Computed values

- H₂F₃⁻-induced splitting of the Si–N bond of the water-solvated silicon nitride cluster Si(NHSiH₃)₂(NH₂)-NHSiH₃, microsolvated by 3 extra waters, 1 mol/L etchant, associative route: LC-ωPBE-D3(BJ)/SMD//B3LYP-D4 (remark: this method missed its lab check) free energy of the pre-reaction complex with respect to the isolated reactants at 25 °C -6.7 kJ mol⁻¹, activation free energy from the separated reactants to the first transition state (Si–F bond formation) at 25 °C 29.7 kJ mol⁻¹, relative free energy ΔG of the adduct IM1 at 25 °C (separated reactants taken as zero) -37.3 kJ mol⁻¹, Gibbs free energy of TS2 (2 H transfers) relative to the separated reactants at 25 °C -6.1 kJ mol⁻¹, ΔG of the second intermediate vs. separated reactants (adduct, 25 °C) -22.3 kJ mol⁻¹, Gibbs free energy of the third intermediate (adduct) relative to the separated reactants at 25 °C -22.0 kJ mol⁻¹
- O vacancy with 2 H atoms added near the interface between orthorhombic Hf₀.₅Zr₀.₅O₂(100) and amorphous SiO₂, within orthorhombic-phase Hf₀.₅Zr₀.₅O₂ at a distance of 1.8 Å from interface 1: HSE06 (remark: one site in one model; the defect moves or rebonds away from this site; the passivant doesn't stay bonded at the defect; not checked against measurements) passivation reaction energy with H₂ molecules as atom reservoir (exothermic if negative), Fermi level at midgap of orthorhombic Hf₀.₅Zr₀.₅O₂ -0.17 eV
- hexagonal cadmium selenide (CdSe) (space group P6₃mc), N substituting for Se at the I2 intrinsic stacking fault on (0001), net charge -1 e: r²SCAN (VASP) Bader charge of N at the site nearest the fault plane -1.3 e, distance from N on the site closest to the fault plane to its nearest Cd neighbor 2.180 Å, off-site shift Δr(N) at the site closest to the fault 0.01 Å, Q_Bader(N), far from the fault -1.3 e, minimum N–Cd distance far from the fault plane 2.181 Å, N off-site displacement (far from the fault plane) 0.01 Å
- amorphous Ga-Zn oxide (Ga:Zn = 1:5), O atom (bonded to 2 Ga and 1 Zn; 2.95 Å from the defect) at interstitial H (charge -1; as H on metal; nearest metals Zn at 1.5 Å, Zn at 2.0 Å, Zn at 2.7 Å, Zn at 2.8 Å and Zn at 3.0 Å): LAK on r²SCAN geometries (remark: such values missed their lab check; a learned potential made the glass; usually not the lowest form at this charge) nuclear quadrupole coupling constant C_Q of ¹⁷O 4.89 MHz
- β-Si₃N₄(0001) with 6.0 NH₂/nm² and 6.0 NH/nm², band of the antisymmetric Si-N stretch of NH bonded to two Si (mixed with the bend of CH bonded to two C and Ru; one mode per cell) at the reacting site after the step Ru(chd)(CO)3 → Ru(chd)(CO)2* + CO (chd = 1,3-cyclohexadiene), computational cell 1.5 nm² in area: r²SCAN+rVV10 (remark: not checked against measurements; the product may have lower forms) out-of-plane IR intensity per cell 0.4 km/mol
- CH₃C(CH)OH* on Al/Ru-terminated RuAl(110): optB88-vdW//rev-vdW-DF2 (remark: the same calculation in rev-vdW-DF2 missed its lab check) formation energy relative to CH₄(g), H₂O(g) and H₂(g) 2.22 eV
- monoclinic HfO₂, S_O-V_O complex, defect charge -1, S = 1/2, O positions (3 × Hf, d_avg = 2.08 Å) and (3 × Hf, d_avg = 2.08 Å), ~C1 point symmetry: HSE06 (remark: this charge is never the stable one) total hafnium spin population 0.68 electrons, total oxygen spin population 0.28 electrons, total sulfur spin population 0.04 electrons
- wurtzite AlN (space group P6₃mc), Ca_Al-V_N complex, net magnetization 0 μB (q = 0), 1 μB (q = -1): HISS (remark: such values missed their lab check) PL FWHM (0 K, hole capture, initial charge -1) 0.55 eV
- monoclinic ZrO2 (space group P21/c), interstitial Fe, charge +3, 3 unpaired electrons, no free-carrier scattering, 1e20 defects/cm³, averaged over directions: PBEsol (partly with r²SCAN force constants) + T-matrix and Boltzmann transport (remark: the same calculation in r2SCAN missed its lab check on dopants that give free carriers; the defect's scattering is probably a little low; leaves out scattering by the defect's spin or reorientation; the host's anharmonic force constants fit less well than usual) κ_lat at 300 K with defect-induced IFC changes alone (defect mass set to zero) 8.90 W/m-K
- one Mg atom on free-standing monolayer 1H-MoSe2 with a vacancy of one Mo and three of its Se neighbours (cut from the upper face): RPBE on r²SCAN+rVV10 geometries (remark: the same calculation in r2SCAN+rVV10 missed its lab check) E_bind at the most favourable binding site, free-atom reference, positive when bound 2.08 eV, penetration transition-state energy vs. free atom -1.77 eV, relative energy of the deepest site (zero: adatom on pristine sheet) -2.07 eV, ΔETS for passing through the sheet (ref. adatom on pristine sheet) -1.76 eV
- α-quartz SiO2(10-10) with 7.6 vicinal silanols per nm², after replacing 0.8 OH per nm² by Cl, periodic surface cell, 1.31 nm² in area: r²SCAN+rVV10 (remark: from a provisional projection) mean Cl-Si ICOHP for added chlorine bonded to 1 Si -7.68 eV, mean ICOBI per Cl–Si bond, added Cl with 1 Si neighbours 0.84
- elementary step SiH₃CH₃* → SiH₂CH₃* + H* on the Si-terminated (111) surface of CoSi₂ at a preadsorbed Si coverage of 16.1 nm⁻², slab area 1.12 × 10⁻¹⁴ cm² per cell: r²SCAN+rVV10//rev-vdW-DF2 (remark: not checked against measurements) ΔE of reaction with adsorbates at infinite separation -1.15 eV